Computed values

CuSn$_3$O$_4$ (space group P4mm, no. 99), (001)-plane biaxial strain: +2% | r²SCAN+rVV10 | lattice strain perpendicular to the (001) planes: -2.267 %
Ta2O5 (space group C2/m), +4.5% shear strain between [001] and [010] | AM05 | ΔE vs. the undeformed cell: 2.541 meV per atom | σ$_{shear}$: 1.000 GPa
Mo$_4$RhPt (space group F$\bar{4}$3m, no. 216) | HSE06 (remark: doubtful: it includes the strain energy of another functional's geometry) | ΔE$_f$: 0.17 eV per atom
Mn$_2$C (space group P6$_3$/mmc, no. 194) | revTPSS | atomic volume: 8.6 Å3/atom
ZrTiAg$_8$ (space group C2/m, no. 12) | GGA-PBEsol | near-Fermi-level density of states (DOS, window half-width ≈ 0.2 eV): 0.497 states/eV per atom | Voigt–Reuss–Hill shear modulus: 39.23 GPa | Young's modulus (Voigt–Reuss–Hill average): 106.4 GPa | VRH Poisson's ratio: 0.356 | polycrystalline longitudinal elastic wave velocity v$_l$: 4.233 km s⁻¹ | transverse acoustic velocity v$_T$ in polycrystalline form: 2.001 km s⁻¹
Ta$_3$NbO$_{10}$ (space group P1, no. 1), +3% [100] uniaxial strain | r²SCAN | ΔE vs. the undeformed cell: 5.367 meV per atom | tension-positive uniaxial stress: 5.043 GPa
CoZr$_4$N$_5$ (space group I4/m, no. 87), FM | rev-vdW-DF2 (remark: doubtful: it includes the strain energy of another functional's geometry) | ΔE$_f$: -1.54 eV per atom
Eu$_2$O$_2$Se (space group P$\bar{3}$m1, no. 164) | PBEsol+SOC | net spin moment: 2.39 μB per atom
Pt$_5$CuSi (space group P4/mmm, no. 123), fixed Pt$_5$AgSi cell | r²SCAN | near-Fermi-level density of states (DOS, window half-width ≈ 0.2 eV): 0.749 states/eV per atom | Voigt–Reuss–Hill shear modulus: 61.79 GPa | Young's modulus (Voigt–Reuss–Hill average): 166.6 GPa | elastic constant C$_{11}$: 254.8 GPa | elastic constant C$_{12}$: 169.5 GPa | elastic constant C$_{13}$: 140.7 GPa
Hf$_2$Zr$_2$Se$_7$Te (space group Cm, no. 8), +1% [001] uniaxial strain | r²SCAN+D3(BJ) | unit cell dimension a: 26.04 Å | b-axis length: 3.784 Å | c: 6.637 Å | density ρ: 6.413 g/cm³ | average nearest-neighbour interatomic distance: 2.691 Å | shortest Zr–neighbor distance in the first coordination shell: 2.670 Å
Co2Pt5Ni3 (space group C2/m), -0.8% biaxial strain in the (001) plane | GGA-PBEsol | unit cell dimension a: 8.080 Å | b-axis length: 3.750 Å | c: 8.436 Å | density ρ: 16.50 g/cm³ | average nearest-neighbour interatomic distance: 2.589 Å | shortest Pt–neighbor distance in the first coordination shell: 2.587 Å
Y$_7$In$_2$Se$_3$ (space group C2/m, no. 12), (001)-plane biaxial strain: +3% | OFR2 (remark: doubtful: the average over energy may be far from the value at the Fermi level itself, and can even change the other way) | near-Fermi-level density of states (DOS, window half-width ≈ 0.4 eV): 0.840 states/eV per atom